r2SCAN+rVV10 predicts that the La4As3(110) surface (space group I-43d, no. 220) (terminated by a half-occupied layer of As, with LaAs beneath) has a mean surface energy γ of 1.13 J/m^2 and a half the trace of the mean surface stress tensor (tensile positive) of 0.3 N/m.